r2SCAN predicts that the Cd2O4Zr(201) surface (C2/m) (remark: perhaps lowered by a distortion) has a surface energy of 0.75 J m⁻².
HSE06 gives Ca3InO7Sb (I4mm) a computed electronic band gap of 2.44 eV.
DD-r2SCANH with spin-orbit coupling predicts that Li2O4SiSr (I-42m) has an offset of the lowest direct gap above the band gap computed with DD-r²SCANH of 0.46 eV.
r2SCAN predicts that O20Sn9Ti (C2/m) has a r2SCAN phonon thermal conductivity in the a direction at 300 K from Boltzmann transport theory of 26.09 W/(m·K), a κph(300 K) parallel to b from the Peierls–Boltzmann equation at the r²SCAN level of 23.43 W/(m·K), a c-axis κ_lat at 300 K from first-principles Boltzmann transport (r²SCAN) of 21.70 W/(m·K), a mean free path above which phonons carry half of the heat at 300 K (Boltzmann transport, r²SCAN) of 73.9 nm, an isotopically pure average lattice thermal conductivity at 300 K (r2SCAN, BTE) of 24.54 W/(m·K) and a fractional four-phonon contribution to the inverse lifetime of heat-carrying phonons at 300 K from Boltzmann transport theory at the r2SCAN level of 3.6 %.
r2SCAN gives Mg8O16V5 (C2/m) a bulk modulus K of 154 GPa.
r2SCAN gives Cu2GeHgS3Te (Cm) a r2SCAN phonon thermal conductivity in the a direction at 300 K from Boltzmann transport theory of 1.45 W/(m·K), a κph(300 K) parallel to b from the Peierls–Boltzmann equation at the r²SCAN level of 1.43 W/(m·K), a c-axis κ_lat at 300 K from first-principles Boltzmann transport (r²SCAN) of 1.24 W/(m·K), a mean free path above which phonons carry half of the heat at 300 K (Boltzmann transport, r²SCAN) of 52.6 nm, an isotopically pure average lattice thermal conductivity at 300 K (r2SCAN, BTE) of 1.33 W/(m·K) and a fractional four-phonon contribution to the inverse lifetime of heat-carrying phonons at 300 K from Boltzmann transport theory at the r2SCAN level of 25.2 %.
r2SCAN+rVV10 predicts that H4S5Sr3 (P-3m1) has a cell volume per atom of 22.7 Å³/atom.
r2SCAN predicts that ZnBe3Se4 (P-43m) has a r2SCAN phonon thermal conductivity in the a direction at 300 K from Boltzmann transport theory of 28.81 W/(m·K), a κph(300 K) parallel to b from the Peierls–Boltzmann equation at the r²SCAN level of 28.81 W/(m·K), a c-axis κ_lat at 300 K from first-principles Boltzmann transport (r²SCAN) of 28.81 W/(m·K), a mean free path above which phonons carry half of the heat at 300 K (Boltzmann transport, r²SCAN) of 166.9 nm, an isotopically pure average lattice thermal conductivity at 300 K (r2SCAN, BTE) of 33.06 W/(m·K) and a 4-phonon to total scattering rate ratio τ_4ph⁻¹/τ_tot⁻¹ for heat-carrying modes at 300 K (r2SCAN) of 6.11 %.
Ziman's formula (on r2SCAN's electron-phonon coupling, with PBEsol's spin-orbit correction) gives Zr4AsTe5 (C2/m) (spin-orbit: if heavy) a temperature coefficient of the phonon-limited resistivity at 300 K (r2SCAN, with any spin-orbit correction) of 0.348 % per K.
Boltzmann equation in r2SCAN gives CuIn3P2S2 (Fmm2) (temperature: 300) an isotropic average of the lattice thermal conductivity tensor at 300 K (Boltzmann transport, r2SCAN meta-GGA) of 8.95 W/(m·K), a 300 K lattice thermal conductivity (LTC) in the lowest-κ direction from r2SCAN Boltzmann transport calculations of 8.16 W/(m·K), a κL,max/κL,min at 300 K (r2SCAN, BTE) of 1.21, a mean phonon Γ/ω at 300 K (r2SCAN BTE) of 1.68 % and a fractional contribution of intermode tunnelling to κph at T = 300 K from the phonon Boltzmann equation in r2SCAN of 1.16 %.
r2SCAN+U gives MgO3V (P-1) a formation energy from the elements of -2.73 eV atom⁻¹.
PBEsol gives C2Nb4Si (Cmcm) a logarithmic average phonon frequency ω_log of 24.9 meV, a London magnetic penetration depth of the defect-free crystal of 75 nm, an intrinsic coherence length ξ0 of 777 nm and a product λ⟨ω²⟩ of EPC constant and mean square phonon frequency of 502 meV².
r2SCAN+rVV10 with the gap of HSE06, with independent particles predicts that Cs2GeHgTe4 (I-42m) has an extinction coefficient k of the film at 365 nm of 1.00 and a 365 nm refractive index (RI) of the film of 2.65.
Boltzmann equation in r2SCAN+rVV10 gives CdGa2GeAs4 (I-42m) a fractional contribution of intermode tunnelling to κph at T = 300 K from the phonon Boltzmann equation in r2SCAN of 0.95 %, a κL,max/κL,min at 300 K (r2SCAN, BTE) of 1.08, a 300 K lattice thermal conductivity (LTC) in the lowest-κ direction from r2SCAN Boltzmann transport calculations of 11.73 W/(m·K), a mean phonon Γ/ω at 300 K (r2SCAN BTE) of 0.84 % and a mean phonon thermal conductivity κph at 300 K calculated using r2SCAN with van der Waals corrections of 12.33 W/(m·K).
r2SCAN gives the ω-Al7Cu2Rh(110) surface a WF of 4.12 eV.
r2SCAN gives the (110) surface of BaIn2Al2 (I4/mmm) a WF of 3.53 eV.
r2SCAN+rVV10 gives Sb2Sc3Se (C2/m) a net magnetization of 0.00 μB/atom.
r2SCAN gives MoRh2 (Pnma) a rigidity modulus of 143 GPa and a Young modulus of 368 GPa.
PBEsol predicts that N4ScZr3 (Pm-3m) has a density of 6.69 g/cm^3, a decomposition energy (negative if stable) of 0 meV/atom and a DOS at the Fermi level of 0.28 per eV per atom.
r2SCAN predicts that O4Sr2Zr (P42/ncm) has a Debye sound velocity of 3.79 km/s, a longitudinal sound velocity along the fastest direction of 6.76 km/s, a slowest speed of sound in any crystal direction of 2.92 km/s, a characteristic acoustic impedance of the polycrystalline material of 32.1 MRayl and a κ_min (Cahill, 300 K) of 1.01 W/(m·K).
Meep, on r2SCAN predicts that Hf2ZrPb (Cmcm) has a dense-line contrast of the mask of 92.5 % and a mask-induced best-focus difference between two pitches of 9.7 nm.
r2SCAN predicts that TmAgO2 (R-3m) has a r2SCAN phonon thermal conductivity in the a direction at 300 K from Boltzmann transport theory of 12.53 W/(m·K), a κph(300 K) parallel to b from the Peierls–Boltzmann equation at the r²SCAN level of 12.53 W/(m·K), a c-axis κ_lat at 300 K from first-principles Boltzmann transport (r²SCAN) of 14.93 W/(m·K), a mean free path above which phonons carry half of the heat at 300 K (Boltzmann transport, r²SCAN) of 52.9 nm, an isotopically pure average lattice thermal conductivity at 300 K (r2SCAN, BTE) of 13.38 W/(m·K) and a fractional four-phonon contribution to the inverse lifetime of heat-carrying phonons at 300 K from Boltzmann transport theory at the r2SCAN level of 25.5 %.
r2SCAN, from the optical spectrum predicts that MoNiP (P-62m) has a Drude plasma energy ħω_p of 2.63 eV.
strained cells' stresses (r2SCAN) predicts that BeCu2SiTe4 (I-42m) has a longitudinal modulus used as AMSET input of 101 GPa.